First-principles data

| crystal | space group | system | functional | remark | work function φ [eV] | expt. |
|---|---|---|---|---|---|---|
| Cu(320) surface | Fm-3m | miscut from (110), without reconstruction | RPBE on rescaled PBEsol geometries | not checked against measurements | 4.14 | Cu (Fm-3m): work function 4.4 eV (solid, thermionic emission) |
| pseudomorphic Rh_2ML/Ru(0001) surface | - | - | r2SCAN+rVV10 | the slab's magnetism may be an artefact; the added element's arrangement is assumed | 5.27 | - |